Calculated properties

| formula | case | theory | remark | result |
|---|---|---|---|---|
| low-density a-InGaZnO₄ model with ρ = 5.24 g·cm⁻³ | Ga atom (bonded to 5 O; 3.09 Å from the defect) at interstitial H (charge -1; as H on metal; nearest metals Ga at 1.6 Å, In at 2.0 Å, Ga at 2.9 Å, Ga at 3.1 Å and Ga at 3.1 Å) | HSE06 on r2SCAN geometries | such values missed their lab check; a learned potential made the glass; usually not the lowest form at this charge | ⁷¹Ga quadrupole coupling constant (C_Q) 18.0 MHz |
| a-In–Ga–Zn–O with cation ratio In:Ga:Zn = 1:1:2 | Ga atom (neighbours O at 1.85, 1.87 and 1.88 Å; H at 1.61 Å; nearest metal Zn at 2.85 Å; 1.61 Å from the defect) at an O vacancy holding one H (charge -1; as H on metal; the missing O was bonded to 1 Ga and 2 Zn; nearest metals Zn at 1.6 Å, Zn at 1.9 Å, Ga at 2.0 Å, Zn at 2.9 Å and Ga at 3.3 Å) | HSE06 on r2SCAN geometries | such values missed their lab check; a learned potential made the glass; it may ionize in a larger cell; metals trap two of the electrons, and in HSE06 such forms are almost never as stable as charge +1 | ⁷¹Ga quadrupole coupling constant (C_Q) -3.8 MHz; EFG asymmetry parameter η 0.55 |
| amorphous indium-gallium oxide (1:1 In:Ga) | Ga atom (bonded to 5 O at 1.82 to 2.17 Å), no defects, quench #2 | HSE06 on r2SCAN geometries | such values missed their lab check; a learned potential made the glass | ⁷¹Ga quadrupole coupling constant (C_Q) -13.5 MHz |
| a-In–Ga–Zn–O with cation ratio In:Ga:Zn = 1:4:1 | Ga atom (bonded to 4 O; to 5 O without the defect; 3.40 Å from the defect) at an O vacancy (charge 0; the missing O was bonded to 1 In and 2 Ga; nearest metals Ga at 1.3 Å, Ga at 1.6 Å, In at 2.2 Å, In at 3.4 Å and Ga at 3.4 Å) | r2SCAN | such values missed their lab check; a learned potential made the glass | ⁷¹Ga quadrupole coupling constant (C_Q) 13.9 MHz; EFG asymmetry parameter η 0.41 |